{"formula": "Cr₂Mn₃Ga", "sg": "P3̄m1", "xc": "r2SCAN", "bulk modulus B0 [GPa]": 86}
{"formula": "β-SiB₃", "xc": "r2SCAN", "bulk modulus B0 [GPa]": 163}
{"formula": "ScZr3Sb2", "sg": "I4mm", "xc": "r2SCAN", "bulk modulus B0 [GPa]": 98}
{"formula": "Li2Cu3", "sg": "P-1", "xc": "r2SCAN", "bulk modulus B0 [GPa]": 73}
{"formula": "Al", "sg": "Fm3̄m", "experiment": "bulk modulus 76 GPa (fcc)", "xc": "r2SCAN", "bulk modulus B0 [GPa]": 93}
{"formula": "ZrMoP", "sg": "P-62m", "xc": "r2SCAN", "bulk modulus B0 [GPa]": 206}
{"formula": "YPdAl₄Ge₂", "sg": "R3̄m", "xc": "r2SCAN", "bulk modulus B0 [GPa]": 92}